Computed values

ThAc₃PSe₅ (space group Pmn2₁, orthorhombic) / HSE06 / calculated E_g^dir 1.05 eV
WYSr₂O₆ (space group P2₁/c, monoclinic) / r²SCAN / E_form -3.10 eV/atom
MnLi₂F₅ (space group C2/c, monoclinic) / PBE / calculated E_g^dir 1.39 eV
CuPbCs₂F₆ (space group I4/mmm, tetragonal) / r²SCAN / E_form -2.53 eV/atom